With r2SCAN, we obtain for TiHfLa2O7 (Ima2, orthorhombic) a density of 6.84 g/cm³, an energy above competing phases of 32 meV/atom and a cohesive energy of 7.24 eV/atom.
Calculations on Ga2Cd2TlKRb4Se8 (P21, monoclinic) with r2SCAN yield an energy of formation of -1.09 eV per atom.
With strained cells' stresses (r2SCAN), we obtain for BaPTe3 (P21/c, monoclinic) (temperature: 900, bands: hse06, carriers: holes, doping: 19) a longitudinal modulus, as AMSET was given it of 34 GPa.
With r2SCAN, we obtain for Be5Pd (F-43m, cubic) (spin-orbit: if heavy) a resistivity at 300 K of a square wire 8 nm wide in r2SCAN, with any correction for spin-orbit coupling of 59.6 μΩ cm.
Calculations on the (11-1) surface of double perovskite IrYSr2O6 (P21/c, monoclinic) with r2SCAN (remark: perhaps lowered by a distortion) yield a surface energy of 1.32 J/m².
Calculations on Al2AgNaO4 (P-3m1, trigonal) (temperature: 300) with Boltzmann equation in PET-MAD, on a structure that the potential relaxed and DFT didn't yield a mean lattice thermal conductivity at 300 K by the Boltzmann equation in a learned potential of 23.04 W/(m K), a lattice thermal conductivity in its best direction at 300 K by the Boltzmann equation in a learned potential of 30.24 W/(m K), a lattice thermal conductivity in its worst direction at 300 K by the Boltzmann equation in a learned potential of 8.65 W/(m K), a ratio of the best direction's lattice thermal conductivity to the worst's at 300 K by the Boltzmann equation in a learned potential of 3.50, a mean lattice thermal conductivity with one isotope of each element at 300 K by the Boltzmann equation in a learned potential of 23.67 W/(m K) and a mean width of the phonons, as a share of their frequency, at 300 K by the Boltzmann equation in a learned potential of 1.06 %.
With r2SCAN, we obtain for the (001) surface of Ag2SrBaO4 (P4/mmm, tetragonal) a work function of 1.60 eV.
With HSE06, we obtain for Cr2Co4O9 (P321, trigonal) (remark: without scattering by spins) a lattice thermal conductivity along a at 300 K by the Boltzmann equation in HSE06 of 59.01 W/(m K), a lattice thermal conductivity along b at 300 K by the Boltzmann equation in HSE06 of 59.01 W/(m K), a lattice thermal conductivity along c at 300 K by the Boltzmann equation in HSE06 of 63.19 W/(m K), a mean lattice thermal conductivity with one isotope of each element at 300 K by the Boltzmann equation in HSE06 of 60.96 W/(m K) and a lattice thermal conductivity in its best direction at 300 K by the Boltzmann equation in HSE06 of 63.19 W/(m K).